Calculated properties

a Si vacancy with added H near the interface of amorphous SiO2 on amorphous InGaZnO4, 1.8 Å into the amorphous SiO2 from interface 1; TASK (remark: one site in one model; one charge is only metastable; the passivant doesn't stay bonded at the defect; includes a wider rearrangement of the stack; its depth differs with its charge; the same calculation in HSE06 missed its lab check); E(+3/+1) − EV, with EV of amorphous InGaZnO₄: -1.06 eV
O vacancy with 2 neighboring O replaced by 2 N, near the a-Al₂O₃/a-InGaZnO₄ interface, a-InGaZnO₄ side of interface 1, d = 2.4 Å; DFT-r2SCAN (remark: one site in one model; the glass itself may hold the carrier; involves a charge at which two N have bonded as N2 or its anion; a nearby site is lower; a lower state of another sort isn't counted; the defect moves or rebonds away from this site; includes a wider rearrangement of the stack; the same calculation in HSE06 missed its lab check); E(+5/+4) − EV, with EV of amorphous InGaZnO₄: 1.18 eV